Simulation summary

Compound  Symmetry  Case  Theory  Remark  Overall energy of reaction per atom etched [eV]
chlorinated (1̄11)-oriented slab of monoclinic HfO₂ with 9.2 × 10¹⁴ chlorine atoms per cm²  -  reaction Hf* + 4 Cl* + 2 HCOOH(g) → Hf vacancy + HfCl2(HCOO)2(g) + 2 HCl(g) at a top Hf atom (originally bonded to 4 O and 3 Cl), simulation cell with a 1.31 nm² cross-section parallel to the surface  HSE06-D3(BJ)//r2SCAN+rVV10  r2SCAN+rVV10 missed its lab check on which materials etch; includes the strain of a crowded layer; may include a rearrangement of the surface  2.05
surface-fluorinated β-Ga₂O₃(010), 11.6 F nm⁻²  -  reaction Ga* + 3 F* + 2 CO(g) → Ga vacancy + GaF3(CO)2(g) at a top Ga atom (originally bonded to 3 F and 2 O), simulation cell with a 1.37 nm² cross-section parallel to the surface  HSE06-D3(BJ)//r2SCAN+rVV10  not checked against measurements; the surface is metastable, as it has a lower form  3.47
Al₂O₃ bulk phase  R-3c  etch reaction 1/2 Al2O3(s) + 3 HCl(g) + CO(g) → AlCl3(CO)(g) + 1.5 H2O(g)  RPBE//r2SCAN+rVV10  only r2SCAN+rVV10 has a lab check's verdict  0.06
α-AlF3(11-20)  -  reaction Al* + 3 F* + 2 SiCl4(g) → Al vacancy + AlFCl2(g) + 2 SiFCl3(g) at a top Al atom (originally bonded to 5 F), 1.39 nm² cell  HSE06-D3(BJ)//r2SCAN+rVV10  r2SCAN+rVV10 missed its lab check on which materials etch  3.35